Simulation summary

Calculations on the (0001) surface of Rh2O3 (space group R-3c) (4.7 Å film) with hybrid DFT (HSE06) yield a computed band gap of 0.0 eV. Measurements on bulk Rh2O3 (I, R-3c) find a band gap of 1.4 eV.

Calculations on Cu4Mn2SiGeS8 (space group Pm) with MACE-MPA-0 (machine-learned potential) yield a G<sub>H</sub> of 25.13 GPa, a Young's modulus E in the Hill approximation of 67.50 GPa, a highest Γ-point phonon frequency of the simulation cell of 447.9 1/cm, a formation energy referenced to the Pmn21 phases of Cu<sub>2</sub>MnGeS<sub>4</sub> and Cu<sub>2</sub>MnSiS<sub>4</sub> of 1.468 meV atom⁻¹, a Poisson's ratio ν<sub>H</sub> in the Hill approximation of 0.343 and a longitudinal sound velocity v<sub>l</sub> (polycrystalline) of 5.180 km/s.

Calculations on a substitutional In impurity at the Li site in LiHg<sub>3</sub> (space group P6<sub>3</sub>/mmc, No. 194) (biaxial ε<sub>∥</sub> = +1.2% on (0001), doping level 1/6) with DFT (r2SCAN) (remark: doubtful: it includes the strain energy of another functional's geometry) yield a substitutional energy of 1.1 eV.

Calculations on Al<sub>7</sub>P<sub>3</sub>Sb<sub>4</sub> (space group C2, No. 5) with vdW-DF-cx yield a computed band gap of 1.2 eV.